Computed values

* Sc2MnFeIr2Al2 (P-4m2): PBEsol density 9.223 g/cm³, mean distance to the nearest neighbour 2.633 Å, lattice constant a 4.309 Å, lattice constant c 6.198 Å, mean distance from the Sc site to its 8 nearest neighbours 2.654 Å
* Sc2CuO4 (I4/mmm, no. 139): PBEsol density 4.939 g/cm³, mean distance to the nearest neighbour 1.994 Å, lattice constant a 3.684 Å, lattice constant c 10.77 Å, mean distance from the Sc site to its 8 nearest neighbours 2.297 Å